{"formula": "Ta2ZrN3", "sg": "P-62c", "xc": "PET-OMat-S (machine-learned potential)", "B_0 [GPa]": 266}
{"formula": "tetragonal Sc2Ga2AlAs5", "sg": "#119", "xc": "DFT-PBEsol", "electron band mass [mₑ]": 0.17}
{"formula": "Hg6S3Se2Te", "sg": "P-4m2", "xc": "DFT-PBEsol", "VRH shear modulus G [GPa]": 13.03, "Young's modulus E in the Hill approximation [GPa]": 36.14, "elastic stiffness constant C11 [GPa]": 79.74, "elastic stiffness constant C12 [GPa]": 33.65, "elastic stiffness constant C13 [GPa]": 47.75, "elastic stiffness constant C33 [GPa]": 63.01}
{"formula": "trigonal NaCaScF6", "sg": "#143", "xc": "DFT (LDA)", "calculated smallest direct gap [eV]": 6.667}